Calculated properties

Hf3NbO8 (Cmmm, orthorhombic) by HISS → density of states within about 0.4 eV of the Fermi level 0.210 states/eV per atom
Sc2Ir11AuIn2 (I4/mmm, tetragonal) by r²SCAN → density of states within about 0.4 eV of the Fermi level 0.855 states/eV per atom
Hf4NbWN6 (Amm2, orthorhombic) by HSE → density of states within about 0.4 eV of the Fermi level 0.206 states/eV per atom
Sr2RuMnO6 (I4/m, tetragonal) by mBEEF (remark: not the ground state; doubtful: the run may have ended in a false, metastable or unconverged electronic or spin state) → density of states within about 0.4 eV of the Fermi level 0.508 states/eV per atom, spin polarisation near the Fermi level 18.80 %
Pt3Ni2Al (Cmmm) by HSE → density of states within about 0.4 eV of the Fermi level 0.241 states/eV per atom, spin polarisation near the Fermi level -19.83 %, largest spin moment on one atom 1.327 μB
Nb6Ti7 (R-3m, rhombohedral), same cell size and shape as Nb6Mn7 by HSE → density of states within about 0.4 eV of the Fermi level 0.771 states/eV per atom
Zr3As4 (I-43d, cubic), under uniaxial strain of -1.6% in the [001] direction by GGA-PBEsol → density of states within about 0.4 eV of the Fermi level 0.269 states/eV per atom, energy relative to the unstrained cell 2.996 meV/atom, uniaxial stress, positive in tension -3.175 GPa
Ti2WMoCo8 (P3m1), at 6 GPa by r²SCAN → density of states within about 0.4 eV of the Fermi level 1.070 states/eV per atom, spin polarisation near the Fermi level -30.59 %, largest spin moment on one atom 1.598 μB
HfZr7Si8 (Cm, monoclinic) by vdW-DF2 → density of states within about 0.4 eV of the Fermi level 0.310 states/eV per atom
Ba6ScPbO2 (P4/mmm, tetragonal), P4/mmm chemical order, 33% hetero-pairs by vdW-DF3-opt2 → density of states within about 0.4 eV of the Fermi level 1.109 states/eV per atom
Nb3Si5C8 (P3m1, trigonal), at a pressure of 9 GPa by HSE → density of states within about 0.4 eV of the Fermi level 0.247 states/eV per atom
Ni5Cu3In4 (P3m1, trigonal), same cell size and shape as Ni5Ag3In4 by GGA-PBEsol → density of states within about 0.4 eV of the Fermi level 0.647 states/eV per atom
AgPS (Pnma), +3% shear strain between [010] and [100] by GGA-PBEsol → density of states within about 0.4 eV of the Fermi level 0.070 states/eV per atom, energy relative to the unstrained cell 0.403 meV/atom, shear stress 0.220 GPa
Hf4Co2NiIr (Pmm2, orthorhombic) by GGA-PBEsol → density of states within about 0.4 eV of the Fermi level 0.744 states/eV per atom
CoPd2IrGe8 (C2), at 6 GPa by r²SCAN → density of states within about 0.4 eV of the Fermi level 0.272 states/eV per atom
NiPdSi2O8 (Imm2, orthorhombic) by GGA-PBEsol (remark: doubtful: the average over energy may be far from the value at the Fermi level itself, and can even change the other way) → density of states within about 0.4 eV of the Fermi level 0.311 states/eV per atom